Calculated properties

At the DFT-PBE level, ordered Mg0.25Cd0.75S0.75Se0.25 [Pm, no. 6] shows an avg. NN distance at the Cd site (4 neighbors) of 2.594 Å. At the DFT-r2SCAN level, Cd2ZnO3 [C2/m, no. 12] shows an avg. NN distance at the Cd site (4 neighbors) of 2.279 Å. At the DFT-PBEsol level, CdSiN2 [Cm, no. 8] shows an avg. NN distance at the Cd site (4 neighbors) of 2.182 Å.